Within r2SCAN, substitutional Pb solute on the Cu site at a coherent (111) twin boundary in Cu (Fm$\bar{3}$m) is found to have a lead Bader net charge at the nearest site to the fault plane of 0.12 e, a nearest-neighbor distance of Pb on the site nearest the fault plane of 2.632 Å, a lead Bader net charge away from the fault (bulk-like site) of 0.13 e, a nearest-neighbor distance of Pb far from the fault of 2.632 Å and a ΔV$_{rel}$ at a site remote from the fault plane of 14.4 Å3.
an extra Pb atom in amorphous Al2O3 (charge +2, mean over cells) was studied in r2SCAN (remark: a learned potential made the glass), where its Bader charge on the lead (Pb) atom before migration equals 1.38 e, its total magnetization at the starting point of the migration path equals 0 μ_B, its d$_{NN}$(Pb) in the initial state of migration equals 2.25 Å and its elastic strain energy of the glass network at the start of migration equals 2.57 eV.
Within r2SCAN+rVV10, one Pb atom on free-standing monolayer h-BN with a single N vacancy (where it lands from below) is found to have a Bader partial charge of lead of 0.14 e, a Hirshfeld atomic spin moment, Pb of 0.47 μ_B, a net magnetic moment (spin) of 1 μ_B and a shortest Pb–B interatomic distance of 2.35 Å.
Within r2SCAN+rVV10, single Pb atom on suspended single-layer 1H-MoS$_{2}$ with one V_S in the top face (where it lands from above) is found to have a Bader partial charge of lead of 0.59 e, a Hirshfeld atomic spin moment, Pb of 0.21 μ_B, a net magnetic moment (spin) of 2 μ_B and a shortest Pb–Mo interatomic distance of 3.07 Å.
Substitutional Pb on the Au site at the (111) intrinsic stacking fault in Au (Fm$\bar{3}$m) was studied in r2SCAN (VASP), where its lead Bader net charge at the nearest site to the fault plane equals 0.7 e, its d$_{min}$(Pb–Au) at the site closest to the fault plane equals 2.984 Å, its distance of the Pb atom from its nominal position when occupying the site nearest the fault plane equals 0.02 Å, its lead Bader net charge away from the fault (bulk-like site) equals 0.7 e, its d$_{min}$(Pb–Au) far from the fault equals 2.978 Å and its distance of the Pb atom from its ideal site in the bulk-like region far from the fault equals 0.00 Å.
Within r2SCAN+rVV10, lone Pb atom on a substrate-free pristine 1H-WSe$_{2}$ single layer (where it lands) is found to have a Bader partial charge of lead of 0.17 e, a Hirshfeld atomic spin moment, Pb of 1.49 μ_B, a net magnetic moment (spin) of 2 μ_B and a shortest Pb–Se interatomic distance of 2.80 Å.